First-principles data

* Cu diffusion along the Σ5(310)[001] STGB in fcc Rh: RPBE (remark: the same calculation in r2SCAN missed its lab check; may depend on the cell's width) Cu interstitial/interstitialcy migration energy, [001] direction 1.41 eV, Cu interstitial/interstitialcy migration energy, [1-30] direction 0.83 eV